DFT results

Ni7Al [Fm-3m] by r2SCAN => second-order elastic constant C44 139.6 GPa, maximum site-projected spin moment 0.792 μ_B, isotropic Poisson ratio (VRH) 0.296, polycrystalline longitudinal sound velocity 6.253 km s⁻¹, v_t (polycrystal) 3.365 km s⁻¹, θ_D from the mean sound velocity 506.8 K
NiPdAu7 [P-31m] by PET-OMat-S (machine-learned potential) => mean atomic volume 17 Å³ per atom
C8H5ClN4 [P-1], under an applied pressure of 4.5 GPa by MACE-MPA-0+D3(BJ) (machine-learned potential) (remark: without LO-TO splitting) => maximum zone-center phonon frequency (no LO-TO splitting) 3176 cm⁻¹
NaYIn2Br6 [R3] by WC => hole effective mass m_h* harmonically averaged over directions 5.070 m0